Simulation summary

1. ReAu$_{11}$Bi$_6$Sb$_{12}$Te$_6$(10$\bar{1}$2) (P$\bar{3}$): r2SCAN meta-GGA surface energy 0.45 J/m2
2. CsTa68S8 (P4/mmm): r2SCAN meta-GGA ρ$_{calc}$ 14.08 g cm⁻³, E$_{compound}$ − E$_{competing}$ phases 23 meV/atom, cohesive energy 7.57 eV per atom, total DOS at the Fermi energy 0.97 per eV per atom
3. Fe$_3$GaB (R$\bar{3}$m): r2SCAN meta-GGA magnetic moment per atom 0.00 μB per atom
4. Li$_4$Mg$_5$Ta$_2$O$_{12}$ (F222): HSE06 hybrid DFT theoretical direct gap E$_g$^dir 4.97 eV
5. Ti$_3$TaN$_5$ (Cmmm): r2SCAN meta-GGA volume per atom 10.5 Å^3/atom
6. K$_2$Ag$_3$In(001) (Pmma): r2SCAN meta-GGA workfunction 3.22 eV
7. TaV$_3$Ru$_6$(100) (P2$_1$/m): r2SCAN meta-GGA surface energy 2.85 J/m2
8. Mg$_3$Ga$_4$Al$_2$Te$_{12}$ (P1): HSE06 hybrid DFT theoretical energy gap 2.29 eV